First-principles data

gaseous dimethoxydimethylsilane (SiMe2(OMe)2), C atom (bonded to 3 H and Si; one of 2 alike), isolated molecule | r2SCAN on r2SCAN+rVV10 geometries | Q_Bader of C (ground state) -0.77 e | net Bader charge of the core-ionized carbon atom, core-hole charge included -1.37 e
α-cristobalite SiO₂(101) with 4.9 Q³ silanols/nm², C atom (in a molecule with no bond to the surface; bonded to H, O and C) of intact adsorbed benzaldehyde, coverage 0.61 per nm² | r2SCAN on r2SCAN+rVV10 geometries (remark: less sure, as electrons probably drifted into a level that the hole pulls down) | net Bader charge of the core-ionized carbon atom, core-hole charge included -0.15 e | adsorbate Bader electron gain in the core-hole state (overstates charge transfer) 0.12